Simulation summary

Q: What does DFT (r2SCAN) give for tetragonal La$_2$Ni$_2$In (space group P4/mbm)?
A: The elastic constant C$_{11}$ is 90.2 GPa, the elastic constant C$_{12}$ is 53.7 GPa, the elastic constant C$_{13}$ is 55.7 GPa, the elastic constant C$_{33}$ is 91.2 GPa, the elastic constant C$_{44}$ is 36.4 GPa and the elastic constant C$_{66}$ is 35.1 GPa.